DFT results

We ran DFT (r2SCAN) on the (11-20) surface plane of ordered Sr0.5Ca0.5ZnSi (space group P-3m1, #164) (10.5 Å film) and found that its surface formation energy is 1.14 J m⁻². When the (100) surface plane of Pb3Sn2SeTe4 (space group I4/mmm, #139) (4.5 Å film) is calculated with DFT (r2SCAN), the surface formation energy is 0.19 J m⁻². We ran hybrid DFT (HSE06) on the (010) surface plane of InAlBSb3 (space group Imm2, #44) (8.3 Å film) (remark: doubtful: it includes the strain energy of another functional's geometry) and found that its surface formation energy is 0.48 J m⁻². When the (11-20) surface of CoNiCu2 (space group P-6m2) (4.9 Å film) is calculated with HISS (remark: doubtful: it includes the strain energy of another functional's geometry), the surface formation energy is 1.07 J m⁻². We ran PET-OMat-S (machine-learned potential) on the (001) surface plane of La2GaN3 (space group C2/c, #15) (5.9 Å film) and found that its surface formation energy is 1.15 J m⁻². We ran DFT (LDA) on the (100) surface plane of Cs2PtH4 (space group P42/mnm, #136) (15.2 Å film) (remark: doubtful: it includes the strain energy of another functional's geometry) and found that its surface formation energy is 0.22 J m⁻². We ran r²SCAN+D3(BJ)-ATM on the (110) surface plane of CaSc4Pd5 (space group P4/mmm, #123) (7.0 Å film) and found that its surface formation energy is 1.37 J m⁻². When the (100) surface plane of Sr2Pd2Ag (space group P4/mbm, #127) (11.1 Å film) is calculated with DFT-PBEsol, the surface formation energy is 0.80 J m⁻². When the (110) surface plane of RuCuGa2 (space group P4/mmm, #123) (8.8 Å film) is calculated with LDA (VWN) (remark: doubtful: it includes the strain energy of another functional's geometry), the surface formation energy is 1.47 J m⁻². When the (010) surface plane of Cs4PtO4 (space group C2/m, #12) (9.9 Å film) is calculated with DFT (LDA) (remark: doubtful: it includes the strain energy of another functional's geometry), the surface formation energy is 0.59 J m⁻². We ran DFT-PBEsol on the (110) surface plane of MgCu2In (space group Fm-3m, #225) (11.1 Å film) and found that its surface formation energy is 1.00 J m⁻². When the (001) surface plane of HfTi4N4 (space group I4/m, #87) (6.3 Å film) is calculated with SevenNet-0 (machine-learned potential), the surface formation energy is 1.47 J m⁻². We ran DFT-PBEsol on the (110) surface plane of Zr2Cu (space group I4/mmm, #139) (4.5 Å film) and found that its surface formation energy is 1.85 J m⁻². When the (010) surface plane of Ti2WCo3Ge3 (space group Amm2, #38) (5.2 Å film) is calculated with MACE-MPA-0 (machine-learned potential), the surface formation energy is 2.21 J m⁻². We ran DFT-PBEsol on the (010) surface plane of AgInZrTe3 (space group P21/m, #11) (4.1 Å film) and found that its surface formation energy is 0.33 J m⁻². We ran vdW-DF-cx on the (010) surface plane of Hf3NbCN2 (space group Imm2, #44) (11.3 Å film) (remark: doubtful: it includes the strain energy of another functional's geometry) and found that its surface formation energy is 1.93 J m⁻². We ran DFT (r2SCAN) on the (110) surface plane of ordered Zr2.5Ti0.5Zn2 (space group P4/mmm, #123) (9.2 Å film) and found that its surface formation energy is 1.73 J m⁻². We ran vdW-DF3-opt2 on the (10-10) surface plane of CdZn2S2Se (space group P63mc, #186) (6.8 Å film) (remark: doubtful: it includes the strain energy of another functional's geometry) and found that its surface formation energy is 0.45 J m⁻². We ran MACE-MPA-0 (machine-learned potential) on the (110) surface of Ca2Au3Al4Si2 (space group Cmmm) (8.1 Å film) and found that its surface formation energy is 0.95 J m⁻². We ran DFT-PBEsol on the (110) surface plane of TiV5 (space group C2/m, #12) (14.5 Å film) and found that its surface formation energy is 2.67 J m⁻². When the (110) surface plane of Ag4Al3 (space group C2/m, #12) (8.3 Å film) is calculated with PET-OMat-S (machine-learned potential), the surface formation energy is 0.86 J m⁻². When the (010) surface plane of RuPtO4 (space group P21/c, #14) (6.7 Å film) is calculated with DFT (LDA) (remark: doubtful: it includes the strain energy of another functional's geometry), the surface formation energy is 2.07 J m⁻². We ran SevenNet-l3i5 (machine-learned potential) on the (101) surface plane of U2Cu4As5 (space group I4/mmm, #139) (7.8 Å film) and found that its surface formation energy is 0.67 J m⁻². When the (010) surface plane of La5Ag4 (space group C2/m, #12) (4.0 Å film) is calculated with DFT (r2SCAN), the surface formation energy is 0.87 J m⁻². When the (100) surface of Zn3Se2Te (space group I-4m2) (6.1 Å film) is calculated with MACE-MPA-0 (machine-learned potential), the surface formation energy is 0.27 J m⁻². We ran r²SCAN+SOC on the (0001) surface plane of Mg2PdAl (space group P63/mmc, #194) (8.6 Å film) (remark: doubtful: it includes the strain energy of another functional's geometry) and found that its surface formation energy is 0.85 J m⁻². We ran DFT-PBEsol on the (110) surface of Pb3Sn2Se2Te3 (space group C2/m) (8.3 Å film) and found that its surface formation energy is 0.41 J m⁻². We ran DFT (LDA) on the (100) surface of BaZrN2 (space group P4/nmm) (4.1 Å film) (remark: doubtful: it includes the strain energy of another functional's geometry) and found that its surface formation energy is 0.98 J m⁻². We ran DFT (r2SCAN) on the (010) surface plane of Cr2Ag2SbS6 (space group C2/m, #12) (16.1 Å film) and found that its surface formation energy is 0.55 J m⁻². When the (001) surface plane of Ag2CuIn4 (space group C2/m, #12) (16.2 Å film) is calculated with DFT-PBEsol, the surface formation energy is 0.75 J m⁻². When the (001) surface plane of Ba2Ag2S2Se (space group C2/m, #12) (11.9 Å film) is calculated with hybrid DFT (HSE06), the surface formation energy is 0.27 J m⁻². We ran r²SCAN+SOC on the (100) surface plane of HfPt7 (space group I4/mmm, #139) (9.9 Å film) (remark: doubtful: it includes the strain energy of another functional's geometry) and found that its surface formation energy is 2.20 J m⁻².